Computed values

rev-vdW-DF2 predicts that CCH2CH2CCCHCHC adsorbed on Ru(0001) has a Bader net charge Q_ads of -1.38 e, a work function shift on adsorption at 1 adsorbate per 1.02 nm² of -0.85 eV and an ω_max of the adsorbate (harmonic) of 2995 1/cm.